| Formula | System | Method | Remark | Density of atomic contacts across the interface between film-side H and electrode-side Ti [per nm²] | Shortest H(film)–Ti(electrode) distance [Å] | Mean separation of film H and electrode Ti atoms in contact across the interface [Å] | Density of atomic contacts across the interface between film-side O and electrode-side Ti [per nm²] | Shortest O(film)–Ti(electrode) distance [Å] | Mean separation of film O and electrode Ti atoms in contact across the interface [Å] |
|---|---|---|---|---|---|---|---|---|---|
| (001)-oriented polar orthorhombic Hf0.5Zr0.5O2 (space group Pca2_1) between short-circuited titanium-terminated TiN(111) electrodes | 8 cation planes thick, ordered alloy, rock-salt TiN strained to fit the film, abrupt single-domain model, polarization counted from cubic fluorite, with 1/2 H added for each outermost cation at its top interface, polarized toward the top interface, at the interface that the polarization points toward | r2SCAN+rVV10 | not checked against measurements | 7.6 | 1.77 | 1.96 | 11.4 | 2.01 | 2.13 |